PBEsol predicts that AlGa$_3$N$_4$ (Pm$\bar{3}$m, No. 221) has a mean lattice thermal conductivity at 300 K of 16.13 W/(m K) and a mean lattice thermal conductivity at 300 K with a single isotope of each element of 16.20 W/(m K).

r2SCAN gives LiLuTe$_2$ (P3m1, No. 156) a mean lattice thermal conductivity at 300 K of 3.740 W/(m K), a lattice thermal conductivity across the c axis at 300 K of 4.434 W/(m K), a lattice thermal conductivity along the c axis at 300 K of 2.353 W/(m K) and a mean lattice thermal conductivity at 300 K with a single isotope of each element of 3.779 W/(m K).

PET-OMat-S (machine-learned potential) predicts that Ba2OTe (P4/nmm) has a mean lattice thermal conductivity at 300 K of 1.891 W/(m K), a lattice thermal conductivity across the c axis at 300 K of 2.264 W/(m K), a lattice thermal conductivity along the c axis at 300 K of 1.146 W/(m K) and a mean lattice thermal conductivity at 300 K with a single isotope of each element of 1.904 W/(m K).

PET-OMAD-S (machine-learned potential) gives GeSi$_5$ (Imm2, No. 44) (under 4 GPa) a mean lattice thermal conductivity at 300 K of 44.27 W/(m K) and a mean lattice thermal conductivity at 300 K with a single isotope of each element of 47.69 W/(m K).